(110)-oriented intermetallic YScAgCu surface (space group F-43m), slab thickness = 4.8 Å
functional: HSE
electronic density of states near the Fermi level (within about 0.2 eV): 0.758 states/eV per atom

Ir3Ni, (100) film, about 8 Å thick, with Ru for the outermost Ir
functional: HSE
electronic density of states near the Fermi level (within about 0.2 eV): 1.008 states/eV per atom

BaAg4As2 (space group P42/mnm), (001) surface, 6.4 Å film
functional: HSE
electronic density of states near the Fermi level (within about 0.2 eV): 0.215 states/eV per atom

intermetallic IrCo (space group P-6m2)
functional: LDA
electronic density of states near the Fermi level (within about 0.2 eV): 1.532 states/eV per atom
average electron speed at the Fermi level: 3.002 10⁵ m/s
electron spin polarization in an energy window around EF: 16.26 %
maximum atom-resolved spin moment: 1.372 μ_B

tungsten molybdenum carbide (W4Mo2C3) (space group Cm), (010)-oriented surface, slab thickness = 4.5 Å
functional: GGA-PBEsol
electronic density of states near the Fermi level (within about 0.2 eV): 0.895 states/eV per atom

strontium platinum iodide (Sr2PtI) (space group P21/m)
functional: TM
electronic density of states near the Fermi level (within about 0.2 eV): 0.427 states/eV per atom

yttrium cobalt aluminum germanide (Y2CoAl4Ge2) (space group I4/mmm), (001)-oriented surface, slab thickness = 9.7 Å
functional: HSE
electronic density of states near the Fermi level (within about 0.2 eV): 0.466 states/eV per atom

iridium indium oxide (IrIn2O6) (space group P42/mnm), (001)-oriented surface, slab thickness = 14.7 Å
functional: GGA-PBEsol
electronic density of states near the Fermi level (within about 0.2 eV): 0.603 states/eV per atom
electron spin polarization in an energy window around EF: 7.01 %
maximum atom-resolved spin moment: 0.117 μ_B

(110)-oriented intermetallic V2Al3 surface (space group P4132), slab thickness = 9.4 Å
functional: r²SCAN
electronic density of states near the Fermi level (within about 0.2 eV): 0.680 states/eV per atom

(110)-oriented intermetallic RhPdZnGa surface (space group P4mm), slab thickness = 8.6 Å
functional: TASK
electronic density of states near the Fermi level (within about 0.2 eV): 0.300 states/eV per atom

intermetallic Sc3PdGa2, (101) thin film, thickness ≈ 9 Å, indexed as {310} in the underlying cubic cell, Al substituted for the outermost Ga
functional: vdW-DF-cx
electronic density of states near the Fermi level (within about 0.2 eV): 0.835 states/eV per atom

(001)-oriented intermetallic Pt2Cu surface (space group I4/mmm), slab thickness = 5.6 Å
functional: GGA-PBEsol
electronic density of states near the Fermi level (within about 0.2 eV): 1.803 states/eV per atom

Mg4Co (space group C2/c), (001) surface, 3.9 Å film
functional: GGA-PBEsol
electronic density of states near the Fermi level (within about 0.2 eV): 0.803 states/eV per atom
electron spin polarization in an energy window around EF: -20.14 %
maximum atom-resolved spin moment: 1.061 μ_B

(10-10)-oriented intermetallic NbAu2 surface (space group P6/mmm), slab thickness = 4.0 Å
functional: GGA-PBEsol
electronic density of states near the Fermi level (within about 0.2 eV): 1.278 states/eV per atom

silver gold sulfide (AgAuS2) (space group C2/m), (010)-oriented surface, slab thickness = 3.6 Å
functional: MVS
electronic density of states near the Fermi level (within about 0.2 eV): 0.701 states/eV per atom

(010)-oriented intermetallic Ti3Ru3Ni2Al2 surface (space group Amm2), slab thickness = 4.1 Å
functional: HSE
electronic density of states near the Fermi level (within about 0.2 eV): 0.491 states/eV per atom